When Co3Hf on amorphous HfSiO4 is calculated with r²SCAN (remark: a learned potential made the glass; this method failed a lab check: effective work function on HfO₂), the effective metal work function is 4.167 eV.
When crystalline V₃NbC₄ deposited on a-Al₂O₃, interfacial oxygen 2 nm⁻² is calculated with r²SCAN (remark: a learned potential made the glass; this method failed its lab check), the effective metal work function is 5.182 eV.